Calculated properties

* bare Co(0001), reaction SiMe3* → SiMe2* + Me* (further dissociation; following SiMe3(NMe2) → SiMe3* + NMe2*; the grafted Si is bonded to three Co of the surface), 0.84 nm² cell: rev-vdW-DF2//r2SCAN+rVV10 (remark: not checked against measurements) reaction energy, E(products) − E(reactants) 0.17 eV, ΔE<sub>rxn</sub>, product at the best site found -0.09 eV
* (2×1) Si(100) with Cl on every dimer atom, one each, etch step (*Ge)2(*SiCl)SiCl → the surface without it + SiCl2(g) (SiCl2 leaving, with its neighbour's Cl; Ge in place of two of the site's Si neighbours), 1.18 nm² cell: r2SCAN+rVV10 (remark: this method missed its lab check on desorption; for the first to leave a perfect terrace) ΔE<sub>rxn</sub> (to separated products) 5.24 eV, energy of the desorbed gaseous product relative to its adsorbed state 0.59 eV
* unpassivated Ir(111) surface, reaction SiH3(NiPr2) → SiH3* + NiPr2* (dissociative adsorption), 1.02 nm² cell: r2SCAN+rVV10 (remark: not checked against measurements; a structure isn't fully relaxed; crowded by its periodic images; other bonds change too) reaction energy relative to the separated reactants -2.69 eV
* loss of one O atom from adsorbed HCHO to the Ru(0001) surface, leaving CH<sub>2</sub>* and O*: r2SCAN+rVV10//rev-vdW-DF2 (remark: not checked against measurements) reaction energy relative to isolated adsorbed species, without coadsorbate interactions -1.35 eV
* otherwise clean Si(001)-2×1 in which the first atom's dimer partner is one C atom, reaction Cl* + H* → HCl(g) (recombinative desorption) at neighbouring atoms of two dimers in one row (Si-Cl and Si-H), 2.36 nm² cell: RPBE//r2SCAN+rVV10 (remark: not checked against measurements) reaction energy with products at infinite separation 1.98 eV
* reaction CoCp(CO)2* + H* → Co(CO)2* + CpH* on Al/Co-terminated CoAl(110): optB88-vdW//rev-vdW-DF2 (remark: this method puts whole depositions too far uphill; the program warned about an electronic state) reaction energy relative to isolated adsorbed species, without coadsorbate interactions 0.25 eV
* clean GaN(10-10), etch step (*Cl)2(*N)GaCl → the surface without it + GaCl3(g) (GaCl3 leaving; once the site has reacted with 3 Cl2), 0.99 nm² cell: rev-vdW-DF2//r2SCAN+rVV10 (remark: not checked against measurements) reaction energy ΔE with the products at infinite separation 1.82 eV, energy required to desorb the volatile reaction product 2.70 eV
* bare HfO<sub>2</sub>(-111) in the monoclinic phase, reaction Hf(NEtMe)4 → Hf(NEtMe)3* + NEtMe* (dissociative adsorption), 1.31 nm² cell: RPBE//r2SCAN+rVV10 (remark: not checked against measurements) reaction energy relative to the separated reactants 1.03 eV, reaction energy ΔE, separated reactants → product, at the most favorable site found 0.00 eV
* loss of one B atom from adsorbed BBB to the Mo(110) surface, leaving B2* and B*: RPBE//rev-vdW-DF2 (remark: not checked against measurements) reaction energy relative to isolated adsorbed species, without coadsorbate interactions 0.67 eV
* decomposition of adsorbed cyclic CH(SiH<sub>2</sub>)CHCHCHCH to adsorbed cyclopentadienyl and adsorbed SiH<sub>2</sub> on the silicon-terminated (011) surface of IrSi (axes ordered b < a < c): optB88-vdW//rev-vdW-DF2 (remark: not checked against measurements) reaction energy relative to isolated adsorbed species, without coadsorbate interactions 0.23 eV
* surface step cyclo[CH(SiH<sub>2</sub>)CHCHCHCH]* → cyclo[CH(SiH)CHCHCHCH]* + H* on the Si-terminated C54-TiSi<sub>2</sub>(111) surface: RPBE//rev-vdW-DF2 (remark: not checked against measurements) reaction energy relative to isolated adsorbed species, without coadsorbate interactions -0.22 eV
* the reaction NH3* + I* → NH2* + HI* on Al/Sc-terminated Al3Sc(111): RPBE//rev-vdW-DF2 (remark: not checked against measurements) reaction energy relative to isolated adsorbed species, without coadsorbate interactions 1.46 eV
* reaction SiI3CH3* → SiI2CH3* + I* on Si-terminated ZrSi2(021) (axes c < a < b): optB88-vdW//rev-vdW-DF2 (remark: not checked against measurements) reaction energy relative to isolated adsorbed species, without coadsorbate interactions -1.71 eV
* dissociation of adsorbed MoO<sub>2</sub>Br<sub>2</sub> into adsorbed MoO<sub>2</sub>Br and Br on Mo/N-terminated β-Mo<sub>2</sub>N(001): rev-vdW-DF2 (remark: this method puts whole depositions too far uphill) reaction energy relative to isolated adsorbed species, without coadsorbate interactions 0.09 eV
* reaction WH2Cp2* → WH2(Cp)* + (Cp)* on W(110): rev-vdW-DF2 (remark: this method puts whole depositions too far uphill) reaction energy relative to isolated adsorbed species, without coadsorbate interactions -0.29 eV
* amorphous Si3N4 with 4.3 NH2 and 4.3 NH per nm², carrying the product of N-H* + Ru(EtCp)(dmpd) → N-Ru(EtCp)* + Hdmpd, reaction Ru(EtCp)* + H2 → RuH* + EtCpH, 1.16 nm² cell: HSE06-D3(BJ)//r2SCAN+rVV10 (remark: not checked against measurements; its edge-sharing tetrahedra may be unusually reactive; one patch of a glass that a learned potential made; the precursor's own reaction is doubtful; the reference surface relaxed to a lower form; the slab has a lower form; the surface rearranged as it relaxed) final-state energy with products adsorbed, relative to reactants at infinite separation 0.52 eV, reaction energy to the fully separated products, referenced to the separated reactants 2.94 eV, energy cost of desorbing the volatile by-product 2.42 eV